DFT results

Crystal; System; Method; Remark; Result
reaction Ru(dmbd)(CO)3* → Ru(dmbd)(CO)2* + CO* on Al-terminated RuAl(100) precovered with 14.9 Al per nm²; 1.61 nm² cell, dmbd: 2,3-dimethylbutadiene; optB88-vdW//rev-vdW-DF2; "the same calculation in rev-vdW-DF2 missed its lab check on clean surfaces' barriers; the surface itself rearranges; an adsorbed state may be short-lived; the saddle has no imaginary mode on a rigid slab; the layer is metastable; the saddle is mainly another motion than the bond's breaking"; activation energy from the adsorbed reactant 0.83 eV
CH3OH* → CH2OH* + H* on Mo(110) precovered with 1.7 C6H6/nm²; surface cell area 1.75 nm²; RPBE//rev-vdW-DF2; -; "activation energy from the adsorbed reactant 0.88 eV; reverse reaction barrier with respect to separately adsorbed products 1.14 eV"
HfH(NH2)Cl2* fragmentation step giving HfHCl2* + NH2* on a HfN(100) slab with an Hf/N mixed termination; -; RPBE//rev-vdW-DF2; -; activation energy from the adsorbed reactant 1.59 eV
CH3C(CH3)CH3* → CH3C(CH2)CH3* + H* on Si-terminated tetragonal WSi2(112) with 14.5 preadsorbed Si atoms/nm²; surface cell area 1.24 nm²; optB88-vdW//rev-vdW-DF2; "the same calculation in rev-vdW-DF2 missed its lab check on clean surfaces' barriers; the surface itself rearranges; the layer rearranges into a lower form than its reference; an adsorbed state may be short-lived; the search may have missed a lower arrangement of the layer"; activation energy from the adsorbed reactant 1.72 eV